Within ωB97M-V//r2SCAN+rVV10, an inhibitor layer of butylamine (bound by BuNH2 → C4H11N*) on amorphous Si3N4 with surface densities of 4.3 NH2 and 4.3 NH per nm² (surface cell area 1.16 nm²) (remark: r2SCAN+rVV10 missed its lab check on layers' densities and losses; another form might fill its gaps; one patch of a glass that a learned potential made; sensitive to the site; the slab has a lower form) is found to have a differential adsorption reaction energy per molecule, 0.9 → 1.7 molecules/nm² (negative = exothermic) of -0.68 eV and a differential adsorption reaction energy per molecule, 1.7 → 2.6 molecules/nm² (negative = exothermic) of 0.38 eV.
A freestanding [110]-oriented nanowire, 1.02 nm in diameter, of Cu in Fm-3m (18 atoms per unit cell, T = 300 K, transport along the wire axis) was studied in RPBE on rescaled r2SCAN geometries (remark: not checked against measurements), where its ballistic conductance equals 12.3 G₀, its ballistic conductance per unit area equals 1.11 ×10¹⁵ S/m², its ballistic G/A as a fraction of the bulk value equals 0.991 and its σ/σ_bulk in the constant relaxation time approximation with τ = τ_bulk equals 0.883.
Within HSE06 ΔSCF on r2SCAN+rVV10 geometries, a surface O atom (bonded to 3 Hf; 3.2 Å below the adsorbate-free surface's top heavy atom) beside reacted InMe3 (split into C2H6In (on F) and CH3 (on Hf)) on fluorinated monoclinic HfO2(-111), with 18.3 F per nm² (coverage 0.76 per nm²) (remark: its lab check passed, but had no case like this; the surface is metastable, as it has a lower form; other products may be lower) is found to have an O 1s binding energy (referenced to the vacuum level of the adsorbate-free surface, calibrated to one measured line) of 537.65 eV and an O 1s BE shift from the substrate signal of -0.30 eV.
Within CCSD(T) with measured sublimation enthalpies, the reaction Ru(C6H6)(tmm)(g) + 4 CH3CH(CH3)OH(g) → Ru(s) + 4 CH3C(CH3)O(g) + 5 C2H4(g) (tmm: trimethylenemethane) is found to have a reaction enthalpy ΔH at T = 298 K of 2.19 eV.
Within vdW-DF2, AlMe3 adsorbed on bare TiN(111), ending in Ti (associative (non-dissociative) adsorption at 1.08 nm⁻²) (remark: the program warned about an electronic state; may include a change of the slab's magnetic state; at best metastable, as a reacted form is lower in r2SCAN+rVV10) is found to have a closest bonding distance of adsorbate Al to surface Ti of 2.72 angstrom.
Within ωB97M-V//ωB97X-D3(BJ), bond cleavage in gaseous LaCl3(OH2)⁻ yielding LaCl2(OH2)⁻ and a neutral Cl atom (remark: not checked against measurements) is found to have a ΔE_diss(0 K) of 5.44 eV.
Within rev-vdW-DF2 on r2SCAN+rVV10 geometries, isolated Re atom on substrate-free 1T-SnS2 single layer with a cross-layer S vacancy pair on nearest-neighbour top and bottom sites (remark: not checked against measurements; the top is a crossing of two electronic states) is found to have an energy barrier for passing through the monolayer from the landing site of 1.66 eV.
Within r2SCAN-D4//ωB97X-D3(BJ), the gas-phase reaction between Hf(CH3O)4 and atomic H yielding Hf(CH3O)3(HCHO) and H2 by abstraction (remark: the same calculation in ωB97M-V missed its lab check on activation energies) is found to have an activation enthalpy at 298 K relative to the separated reactants on the doublet surface of -10.1 kJ/mol.
An H atom (neighbours In at 1.75 Å (which has 5 O), In at 1.98 Å (4 O); nearest O at 2.38 and 2.54 Å) at interstitial H (charge -1; as H on metal; nearest metals In at 1.8 Å, In at 2.0 Å, Ga at 2.8 Å, In at 3.0 Å and In at 3.6 Å) in amorphous In-Ga oxide (In:Ga = 1:2) was studied in r2SCAN (remark: such values missed their lab check, which had only other elements; a learned potential made the glass; usually not the lowest form at this charge; includes a lasting rearrangement of the glass), where its quadrupolar coupling C_Q(²H) equals 0.080 MHz and its asymmetry parameter of the nuclear quadrupole interaction equals 0.11.
3C-SiC (space group F-43m) doped with 3.0×10²¹ cm⁻³ Sb occupying 6.25% of the C sites (periodic dopants in charge state q = 0, undoped lattice parameters from r2SCAN, w/o SOC) was studied in LAK on r2SCAN geometries (remark: not checked against measurements), where its mean energy of the Sb p level in the valence band (above the valence band edge) equals -0.59 eV, its bottom of the Sb p level in the valence band (above the valence band edge) equals -1.13 eV, its top of the Sb p level in the valence band (above the valence band edge) equals -0.08 eV, its filling of the Sb p level in the valence band equals 100 % and its share on Sb of the Sb p level in the valence band equals 35 %.
the gas-phase dissociative ionization e⁻ + SeH(NMe2) → Se(NMe2) + H⁺ + 2 e⁻ was studied in CCSD(T)//ωB97X-D3(BJ) (remark: not checked against measurements), where its Eth (thermochemical, 0 K) equals 16.37 eV.
Within LDA on r2SCAN+rVV10 geometries, a vacancy of O at the 180° domain wall on (11-20) in R3c LiNbO3 (Y-type wall, q = +2, defect at (0.875, 0.25, 0.625) in the rhombohedral cell of the paraelectric parent, 82 Å² of wall per defect) (remark: not checked against measurements; uncorrected for its images' field, which can attract the wall) is found to have a defect-to-DW binding energy (positive means attraction) of 0.097 eV and an absolute energy difference between the two domains of 0.005 eV.